Calculated properties

SeSn3Te2 (space group P-3m1), (0001) in-plane biaxial strain of -1.2% by DFT-PBE -> volume 31.2 Å³ per atom
AuPd (space group Imma) by MACE-MPA-0 (machine-learned potential) -> volume 16.7 Å³ per atom